First-principles data

PET-OMAD-S (machine-learned potential) run on tetragonal Y4Zn2MgAl (space group P4/mmm), superlattice with 1/1 periodicity finished: energy of formation = -0.32 eV/atom
vdW-DF3-opt1 run on SrCaGe2N2 (space group P21/m), 2 + 2 superlattice finished: volume = 16.9 Å³/atom
PBEsol+DMFT run on hexagonal TiZnGa (space group P6_3/mmc) finished: largest lasting moment of a d shell in the paramagnet = 0.148 μB, largest instantaneous moment of a d shell = 1.697 μB, mass enhancement of the quasiparticles = 1.202
vdW-DF-cx run on cubic perovskite SrNbO3 (remark: doubtful: it includes the strain energy of another functional's geometry) finished: energy of formation = -3.16 eV/atom
PET-OMat-S (machine-learned potential) run on tetragonal MnCoNi2 (space group P4/mmm) finished: bulk modulus = 156 GPa
MACE-MPA-0 (machine-learned potential) run on Ta2NiRh (space group Pmm2), 3 + 3 superlattice finished: volume = 15.2 Å³/atom
r²SCAN run on tetragonal Mn4Co2SnSi (space group P-4m2), superlattice with 2/2 periodicity (remark: doubtful) finished: density of states within about 0.4 eV of the Fermi level = 0.554 states/eV per atom, spin polarisation near the Fermi level = 34.98 %, largest spin moment on one atom = 3.444 μB
LDA run on rhombohedral VGeO2 (space group R-3m) (remark: doubtful: the result may owe much to the strain of another method's geometry) finished: net moment = 0.42 μB/atom
rev-vdW-DF2 run on monoclinic GeSSe (space group C2/m) finished: energy of formation = -0.28 eV/atom
LDA run on Ag2BrI, sheet (remark: doubtful) finished: electron affinity = 4.72 eV
r²SCAN run on monoclinic SrCaIr2O6 (space group C2/m), superlattice with 2/2 periodicity finished: net moment = 0.19 μB/atom
SevenNet-l3i5 (machine-learned potential) run on tetragonal Zr8NiPtAl2 (space group P422) finished: volume = 20.4 Å³/atom